{"compound": "amorphous indium-zinc oxide (2:1 In:Zn)", "system": "In atom (neighbours O at 2.08, 2.08, 2.09, 2.21 and 2.25 Å; nearest metal In at 3.14 Å; 2.89 Å from the defect) at interstitial H (charge +1; as a hydroxyl; nearest metals Zn at 2.4 Å, In at 2.6 Å, Zn at 2.8 Å, In at 2.9 Å and In at 2.9 Å)", "method": "HSE06 ΔSCF on r2SCAN geometries", "remark": "not checked against measurements; a learned potential made the glass; without the cell's charged background, about 0.2 eV higher per unit of positive charge", "In 3d core-level binding energy shift relative to the In average in the defect-free film [eV]": 0.27}
{"compound": "Ti2AlN", "space_group": "P63/mmc", "system": "F trapped at a vacancy of Ti, F next to 1 Al and 2 Ti, including the vacancy's formation, F taken from HF with release of H2, removed Ti referred to the pure element", "method": "PBEsol on rescaled r2SCAN geometries", "remark": "not checked against measurements", "dissolution energy neglecting zero-point vibrations [eV]": 3.27, "energy of dissolution (r2SCAN ZPVE included) [eV]": 3.22}
{"compound": "HCOOH* → HCO* + OH* on C₆H₆-precovered Mo(110) (1.7 C₆H₆/nm²)", "system": "slab area 1.75 × 10⁻¹⁴ cm² per cell", "method": "harmonic transition-state theory on rev-vdW-DF2", "remark": "this method missed its lab check on clean surfaces' barriers", "log10(k_f/s⁻¹) at 200 °C": 12.2, "log10(k_f/s⁻¹) at 300 °C": 12.4, "log10(k_f/s⁻¹) at 400 °C": 12.5, "log10 of the site-normalized backward rate constant in s⁻¹ at unit coverages, 300 °C": -0.9}
{"compound": "monoclinic zirconium oxide", "system": "Zr-site Au (Au_Zr), total magnetic moment 1 μB for q = -4 and 0 μB for q = -5", "method": "DD-r2SCAN", "remark": "it has rearranged away from the named sites; one charge is never the lowest (negative U); an unsure charge correction; such barriers missed their lab check, and real ones can be far lower", "activation barrier for capture of an electron at charge -4, Marcus model [eV]": 0.01}
{"compound": "regular O atom near the interface of Al2O3 on cation-terminated In0.5Ga0.5As(001)", "system": "0.5 Å into the amorphous Al2O3 from interface 1, the upper cation-terminated (001) face of In0.5Ga0.5As against Al2O3, total charge +1, reaction: H in a bond of the channel → H on the interface's O", "method": "HSE06 + transition-state theory with a kT/h prefactor", "remark": "one path at one site in one model; the bonds that change differ from those named; the products have a lower arrangement; not checked against measurements", "log10 k_r (s⁻¹, ZPE-corrected, T = 125 °C)": 8.7, "log10 k_r (s⁻¹, ZPE-corrected, T = 400 °C)": 10.7}
{"compound": "wurtzite Al₀.₆₇Sc₀.₃₃N(0001) film sandwiched between Ti-terminated TiN(111) electrodes under short-circuit conditions", "system": "8 cation planes thick, ordered alloy with zigzag chains of the rarer cation, rock-salt TiN strained to fit the film, abrupt single-domain model, with 1 N removed and 1 O added for each outermost cation at its top interface, at the top electrode", "method": "TASK on r2SCAN+rVV10 geometries", "remark": "the same calculation in r2SCAN+rVV10 missed its lab check; the electrode is strained by up to 5.6%; a band edge is near the Fermi level in r2SCAN+rVV10, so carriers may spill into the film; includes any change in the interface's bonding", "change in electron Schottky barrier height on polarization reversal (P away from minus toward the electrode) [eV]": 1.17}
{"compound": "Nb impurity in the Σ5 (001) twist GB of fcc Rh", "system": "solute coverage of one atom per 0.72 nm²", "method": "DFT-PBEsol", "remark": "the same calculation in r2SCAN missed its lab check", "solute segregation energy to the lowest-energy site from a substitutional site in bulk Rh (negative if bound) [eV]": -0.20}
{"compound": "PtSSe (S-Pt-Se from the bottom) on PtS₂ bilayer sliding from AbC AcB to AbC BaC stacking", "system": "stacking written from the bottom layer up, anion sites capitalized, lattice mismatch fully accommodated by strain", "method": "optB86b-vdW", "remark": "not checked against measurements; sensitive to the choice of valence shells", "interlayer binding energy in AbC AcB stacking [meV Å⁻²]": 24.24, "sliding barrier per cell (AbC AcB start) [meV per unit cell]": 27.85, "E_b per area for sliding from AbC AcB stacking order [meV Å⁻²]": 2.506, "sliding barrier per cell (AbC BaC start) [meV per unit cell]": 25.56, "peak shear stress τ_max, sliding from the AbC AcB stacking [MPa]": 609}
{"compound": "amorphous InGaZnO4 of low density (5.24 g/cm³)", "system": "Ga atom (bonded to 5 O; 3.65 Å from the defect) at an O vacancy with one H 2.5 Å away (charge -1; as H on metal; the missing O was bonded to 2 In and 2 Zn; the metals nearest to the vacant site are In at 1.7 Å, Zn at 1.8 Å, In at 2.1 Å, Zn at 2.3 Å and Ga at 3.4 Å)", "method": "DFT-r2SCAN", "remark": "such values missed their lab check; a learned potential made the glass; it may ionize in a larger cell; metals trap two of the electrons, and in HSE06 such forms are almost never as stable as charge +1", "⁷¹Ga C_Q [MHz]": 20.3, "asymmetry parameter η of the electric field gradient tensor": 0.40}
{"compound": "amorphous In-Ga-Zn-O (In:Ga:Zn = 4:1:1)", "system": "O atom (bonded to 3 In and 1 Zn; 2.71 Å from the defect) at an O vacancy (charge 0; the missing O was bonded to 3 In and 2 Zn; nearest metals In at 1.5 Å, In at 2.3 Å, In at 2.4 Å, Zn at 2.4 Å and Zn at 2.5 Å)", "method": "DFT-r2SCAN", "remark": "not checked against measurements; a learned potential made the glass; with the core hole its sign may differ", "O 1s binding energy shift without final-state effects, relative to the O average in the defect-free film [eV]": 0.06, "initial-state O 1s core-level binding energy shift relative to the same atom in the defect-free structure [eV]": 0.27}
{"compound": "clean Si₀.₂₅Ge₀.₇₅(001)-(2×1) surface", "system": "band of the rock of SiH2 bonded to C and Si (mixed with the motion of the slab's own bonds; one mode per cell) at the reacting site after the step SiH3CH3(g) → SiH2CH3* + H* (at the two atoms of one dimer (bare Si and bare Si)), computational cell 2.5 nm² in area", "method": "DFT-PBEsol", "remark": "not checked against measurements; the product may have lower forms; rough, from few k-points", "in-plane IR intensity per cell (x + y) [km/mol]": 5.4}
{"compound": "clean (110) surface of InSb", "system": "reaction GaCl3(g) → GaCl2* + Cl* (dissociative adsorption; GaCl2 goes to the Sb atom and Cl to the In atom) at two bonded surface atoms (bare In and bare Sb), slab model with a 1.80 nm² lateral cell", "method": "r2SCAN+rVV10", "remark": "this method missed its lab check on barriers", "activation energy with respect to the adsorbed reactant [eV]": 0.89, "E_TS − E(separated reactants) [eV]": -1.17, "reverse barrier height E_b,rev [eV]": 0.44}
{"compound": "associated product pair Pt(acac)Cl + SiCl₃OC(CH₃)(CHC(CH₃)(O)) of the gas-phase ligand exchange between Pt(acac)2 and SiCl₄", "system": "singlet; acac: acetylacetonate", "method": "r2SCAN-D4//ωB97X-D3(BJ)", "remark": "not checked against measurements", "enthalpy minus the summed enthalpies of the isolated reactants, all at 298 K [kJ mol⁻¹]": -14.1}
{"compound": "product complex of the gas-phase abstraction Pt(CH3)2(cod) + F → Pt(cyclo[CH2CH2CHCHCH2CHCHCH])(CH3)2 + HF", "system": "doublet; cod: 1,5-cyclooctadiene", "method": "PBE0-D3(BJ)//ωB97X-D3(BJ)", "remark": "not checked against measurements", "enthalpy minus the summed enthalpies of the isolated reactants, all at 298 K [kJ mol⁻¹]": -221.8}
{"compound": "amorphous gallium-zinc oxide (2:1 Ga:Zn)", "system": "Ga atom (with a share of the trapped electrons; neighbours O at 1.85, 1.85 and 2.19 Å; nearest metal Zn at 2.39 Å; 2.82 Å from the defect) at interstitial H (charge -1; as a hydroxyl; nearest metals Ga at 2.5 Å, Zn at 2.5 Å, Ga at 2.5 Å, Ga at 2.7 Å and Ga at 2.8 Å)", "method": "LAK ΔSCF on r2SCAN geometries", "remark": "not checked against measurements; a learned potential made the glass; metals trap two of the electrons; without the cell's charged background, about 0.2 eV higher per unit of positive charge", "Ga 2p core-level binding energy shift relative to the Ga average in the defect-free film [eV]": -0.38}
{"compound": "bare Al(111) surface", "system": "ordered monolayer of the thiol C4H10S (R-SH → RS* + ½ H2, R = butyl)", "method": "BEEF-vdW on rev-vdW-DF2 geometries", "remark": "not checked against measurements; a thicker slab binds a little more weakly; a small difference, which magnifies errors", "ΔE_rxn per additional molecule for a coverage change from 3.63 to 4.15 nm⁻² (exothermic if negative) [eV]": -0.9, "ΔE_rxn per additional molecule for a coverage change from 4.15 to 4.84 nm⁻² (exothermic if negative) [eV]": -0.7}
{"compound": "rocksalt-structured GaN with 12.5% of its cation sites taken by Be and 12.5% by Si", "system": "σ = 0, single SQS configuration, Ga₃₆Be₆Si₆N₄₈", "method": "DFT (LDA)", "remark": "the same calculation in r2SCAN+rVV10 missed its lab check", "energy relative to the wurtzite phase [meV per formula unit]": 834.6}
{"compound": "O₃ adsorbed at the bare WC(0001) surface terminated by W atoms", "system": "coverage 1.14 per nm², reacted: split into 3 × O (on W), 2 O-O bonds opened", "method": "vdW-DF2", "shortest O(adsorbate)-W(surface) bond length [Å]": 2.08}
{"compound": "Sc(OH)Cl₂ + H₂O → Sc(OH)₂Cl + HCl (gas-phase protonolysis)", "method": "ωB97X-D3(BJ)", "new Sc–O bond length in the first product [Å]": 1.85, "MBO of the newly formed Sc–O bond in product 1": 0.97, "Hirshfeld charge q(Sc) in the first product [e]": 0.81, "length of the newly formed H–Cl bond in the second product [Å]": 1.28, "Mayer bond order between the newly bonded H and Cl atoms in the second product": 0.99}
{"compound": "amorphous In-Ga-Zn oxide (In:Ga:Zn = 2:1:3)", "system": "hydroxyl's O at an O vacancy holding two H (charge +2)", "method": "r2SCAN ΔSCF", "remark": "a learned potential made the glass; without the cell's charged background, about 0.2 eV higher per unit of positive charge; some sites include a lasting rearrangement of the glass", "O 1s core-level shift (CLS) averaged over 7 sites and referenced to the mean O binding energy in the defect-free film [eV]": 1.53, "O 1s chemical shift with respect to the average O 1s binding energy in the defect-free film, lowest of 7 sites [eV]": 1.10, "shift in O 1s core-electron binding energy (ΔCEBE) from the O average of the film without defects, maximum of 7 sites [eV]": 1.99}
{"compound": "hafnon (hafnium orthosilicate)", "system": "B-Ti pair (B_Si–Ti_Hf), charge 0, spin 1/2, about Cs symmetry, nucleus: Ti with 8 O at 1.98 to 2.28 Å, part of the defect, 2.03 Å from the atom with the most spin", "method": "DD-PBE0 on HSE06 geometries", "remark": "a lower, rearranged state exists", "net spin within the atom's Voronoi cell [electrons]": -0.032}
{"compound": "polar orthorhombic (Pca21) ZrO₂ with La on 6.25% of the cation sites and Mo on 3.12% of the cation sites", "system": "σ = 0, Zr₂₉La₂MoO₆₄ SQS (one configuration), homogeneous P reversal through Pbcm, O anions traversing the metal planes", "method": "r2SCAN+rVV10", "transition-state cell volume normalised by the number of cation sites [Å³]": 33.80, "theoretical VBM–CBM gap (at the transition state) [eV]": 2.23}
{"compound": "a Si dangling bond (backed by two Si and one O) near the interface of SiO2 on Si(001) (model 3)", "system": "0.7 Å into the Si from interface 2, total charge 0, reaction: Si-H + H′2 → Si-H′ + HH′", "method": "DFT-r2SCAN", "remark": "one path at one site in one model; the products have a lower arrangement; the same calculation in HSE06 missed its lab check", "energy of the final configuration relative to an isolated uncharged passivated centre and one H₂ molecule in vacuum [eV]": 0.86}
{"compound": "α-cristobalite SiO₂(101) surface with 4.9 single silanol groups per nm²", "system": "band of the Si-O stretch of OH bonded to Si (mixed with the bend of OH bonded to Si; motion of the slab's own bonds; 6 modes per cell) at the reacting site before the step O-H* + SiMe3(NMe2) → O-SiMe3* + HNMe2, computational cell 1.6 nm² in area", "method": "rev-vdW-DF2", "remark": "not checked against measurements", "absolute IR intensity A per cell (E-field perpendicular to the surface) [km/mol]": 410}
{"compound": "single Al adatom on the Ag(100) surface", "method": "DFT-PBEsol", "remark": "the same calculation in r2SCAN+rVV10 missed its lab check on barriers", "adatom migration barrier for hopping in the most favorable direction [eV]": 0.624, "activation energy for adatom exchange with a surface atom [eV]": 0.461}
{"compound": "amorphous indium-zinc oxide (1:1 In:Zn)", "system": "Zn atom (bonded to 4 O at 1.86 to 2.22 Å), quenched, defect-free, sample ID 6", "method": "LAK on r2SCAN geometries", "remark": "such values missed their lab check; a learned potential made the glass", "⁶⁷Zn C_Q [MHz]": 35.3}
{"compound": "Sn–O bond cleavage in the tin silicate cluster model SnF₃–OSi(OH)₃ by aqueous H₂O₂ with the reagent's O–O bond left intact", "system": "3 extra explicit H2O, [etchant] = 1 M, incoming ligand coordinates to the metal first", "method": "ωB97M-V/SMD//B3LYP-D4", "remark": "this method missed its lab check; includes the metal's uptake of water; the metal may hold too few waters; forms with a further bridge, which can be much lower, were left out", "G(reactant complex) − G(separated reactants) at 25 °C [kJ mol⁻¹]": -110.2, "relative Gibbs energy of TS1 (Sn-O formation, 25 °C, separated reactants taken as zero) [kJ mol⁻¹]": -67.5, "Gibbs free energy at 25 °C of intermediate Int1 (after the metal binds a new ligand other than water, before bond cleavage) referenced to the infinitely separated reactants [kJ mol⁻¹]": -102.0, "Gibbs energy ΔG at 25 °C of transition state 2 (2 hydrogen transfers) referenced to infinitely separated reactants [kJ mol⁻¹]": -85.1, "free energy of intermediate 2, with the bond unbroken and a new non-aqua ligand on the metal centre, relative to the isolated reactants at 25 °C [kJ mol⁻¹]": -93.2, "Gibbs energy ΔG of the Sn–O bond-breaking transition state TS3 at 25 °C referenced to infinitely separated reactants [kJ mol⁻¹]": -49.5}
{"compound": "amorphous hydrogenated carbon (a-C:H) containing 36 at.% hydrogen (C₉₆H₅₄ model)", "system": "reaction C-C + HBr → C-Br + H-C of one molecule with one C-C bond, at one 1.58 Å bond picked for a low transition state, with the attacked C bonded to 4 C, and the leaving C to 1 H and 2 C at angles of 110° and 125° to the bond", "method": "transition-state theory on r2SCAN+rVV10", "remark": "not checked against measurements; the glass is a bond-switching model; the molecule is no longer intact at the start; a higher saddle may lie on the way; no tunnelling or back reaction", "log10(A/s⁻¹) at 25 °C (ZPE term included in A)": 11.5, "base-10 logarithm of the unimolecular rate constant in s⁻¹ for reaction of the pre-reactive complex at 400 °C": -2.0, "log10(A/s⁻¹) at 400 °C (ZPE term included in A)": 11.7, "base-10 logarithm of the unimolecular rate constant in s⁻¹ for reaction of the pre-reactive complex at 900 °C": 3.9, "log10(A/s⁻¹) at 900 °C (ZPE term included in A)": 11.8}
{"compound": "amorphous gallium-zinc oxide (1:5 Ga:Zn)", "system": "Zn atom (with a share of the trapped electrons; neighbours O at 2.03, 2.04 and 2.13 Å; nearest metal Zn at 2.61 Å; 2.01 Å from the defect) at an O vacancy holding one H (charge -1; as H on metal; the missing O was bonded to 4 Zn; nearest metals Zn at 1.9 Å, Zn at 2.0 Å, Zn at 2.1 Å, Zn at 2.2 Å and Zn at 3.4 Å)", "method": "DFT-r2SCAN", "remark": "such values missed their lab check; a learned potential made the glass; it may ionize in a larger cell; metals trap two of the electrons, and in HSE06 such forms are almost never as stable as charge +1", "⁶⁷Zn C_Q [MHz]": 16.6, "asymmetry parameter η of the electric field gradient tensor": 0.75}
{"compound": "(110) surface of copper, initially bare, with 2.8 bromine atoms added per square nanometer", "system": "recoil ejection of Br from the surface, topmost Br, bonded to 2 Cu atoms of the slab, initial velocity along the outward normal, 0.72 nm² supercell, T = 0 K", "method": "DFT-r2SCAN", "remark": "this method missed its lab check on differences between elements' cohesive energies", "unrelaxed removal energy of neutral Br (all atoms fixed) [eV]": 3.43}
{"compound": "Cu₂Al₃", "space_group": "#164", "system": "unsupported (112̄0) film with a thickness of 1.43 nm, made, 7-layer slab at 300 K, current in the [11̄00] direction", "method": "PBEsol on rescaled r2SCAN geometries", "remark": "not checked against measurements", "Sharvin conductance per width G_Sh/W at a Fermi-level offset of -0.2 eV [G₀/nm]": 10.8, "Sharvin conductance per width G_Sh/W at a Fermi-level offset of -0.1 eV [G₀/nm]": 9.96, "Sharvin conductance per width G_Sh/W at a Fermi-level offset of +0.1 eV [G₀/nm]": 9.28, "Sharvin conductance per width G_Sh/W at a Fermi-level offset of +0.2 eV [G₀/nm]": 9.68}
{"compound": "gaseous GeF2(NH2)2", "system": "name: diaminodifluorogermane", "method": "G0W0@ωB97X-D3(BJ)//ωB97X-D3(BJ)", "electron binding energy of occupied level 7, numbered downward from the highest with degenerate levels taken together [eV]": 16.1, "electron binding energy of occupied level 8, numbered downward from the highest with degenerate levels taken together [eV]": 16.1, "electron binding energy of occupied level 9, numbered downward from the highest with degenerate levels taken together [eV]": 17.7, "electron binding energy of occupied level 10, numbered downward from the highest with degenerate levels taken together [eV]": 19.4}